crystal & symmetry & system & theory & remark & result \\
\hline
Nb3MoS7Se & P3m1 & +1.5% biaxial strain in the (0001) plane & GFN1-xTB (tight binding) & - & calculated energy band gap 0.00 eV \\
K2NiO2 & I4/mmm, tetragonal & -1.2% isotropic strain within the (001) plane & SevenNet-l3i5 (machine-learned potential) & - & energy difference ΔE with respect to the unstrained lattice 1.077 meV atom⁻¹; average in-plane stress (σxx + σyy)/2 (tensile > 0) -0.702 GPa \\
ZrTaC2 & R-3m, rhombohedral & - & AM05 & - & density of states N(E) averaged over approximately EF ± 0.2 eV 0.281 states/eV per atom; Fermi velocity averaged over the Fermi surface 7.286 10⁵ m/s \\
BaMnAsCl & Cm, monoclinic & +3.6% biaxial strain in (001), no Poisson relaxation & LDA & - & largest on-site spin moment 3.977 μB \\
LuNbMo4 & F-43m, cubic & - & PET-OMat-S (machine-learned potential) & - & heat of formation 0.03 eV/atom \\
Ca2GaSn & Amm2, orthorhombic & - & GGA-PBEsol & - & mean atomic volume 27.5 Å3/atom \\
L10 PtMn & - & - & GGA-PBEsol & not the ground state & lowest zone-centre optic mode frequency (negative when imaginary) 188.6 1/cm \\
TiSnO4 & Cmmm, orthorhombic & - & AM05 & without LO-TO splitting & highest phonon wavenumber at q = 0 (without LO–TO splitting) 754 1/cm \\
Zr8Mo4CN3 & P-3m1, trigonal & at 16 GPa & r2SCAN+SOC & - & density of states N(E) averaged over approximately EF ± 0.4 eV 0.810 states/eV per atom \\
WReO6 & P4/mmm, tetragonal & initialized in orthorhombic Pmm2 & PET-OMat-S (machine-learned potential) & - & energy per atom referenced to the P4/mmm structure -0.01 meV atom⁻¹ \\
TiNiSi & F-43m, cubic & - & GGA-PBE & - & calculated energy band gap 0.80 eV \\
cubic HgTe & F-43m, cubic & under uniaxial strain of +1.6% in the [110] direction & GGA-PBE & - & energy difference ΔE with respect to the unstrained lattice 0.996 meV atom⁻¹; stress along the uniaxial loading direction (positive for tension) 0.559 GPa \\
InSbPAs & Pmm2, orthorhombic & +0.75% isotropic strain within the (010) plane & GGA-PBEsol & - & mean atomic volume 22.7 Å3/atom \\
Ir2CoAl3 & C2/m, monoclinic & +2.4% uniaxial deformation along [010], cell otherwise fixed & GGA-PBEsol & - & net magnetic moment μ 0.03 μB per atom \\
ordered GaTe0.25Se0.75 & P-3m1, trigonal & applied [11-20]–[0001] shear of +2.25% & rev-vdW-DF2 & - & calculated smallest direct gap 0.421 eV \\
Ga3NO3 & P63/m & +1% biaxial strain in the (0001) plane & GGA-PBEsol & - & length of lattice vector a 8.324 Å; lattice constant c 3.089 Å; crystallographic density Dx 4.859 g/cm³; mean nearest-neighbour (NN) spacing 1.862 Å; min. Ga–1NN distance 1.838 Å; longest Ga–neighbour distance in the first coordination sphere 1.903 Å \\